At the DFT-PBE level, PdPtSbI in P3m1 shows an electronic DOS in a window of about ±0.2 eV centered on the Fermi energy of 0.412 states/eV per atom and a mean Fermi velocity ⟨v_F⟩ of 5.170 10⁵ m/s.
At the WC level, the point defect Ge_In (site 2 of 6) in In6PAs5 in No. 156 (substituted fraction x = 1/24) shows a calculated HOMO-LUMO gap of 0.000 eV.
At the DFT-PBEsol level, the neutral point defect V_Zr in MgZn2-type Re2Zr (Re-rich limit, 36-atom supercell) shows a defect formation enthalpy ΔH_f of 3.6 eV.
At the revTPSS level, Mg3ScAg4 in Im-3m (remark: doubtful: it includes the strain energy of another functional's geometry) shows an alloy formation enthalpy from the Pm-3m parent compounds ScAg and MgAg of 51.67 meV per atom.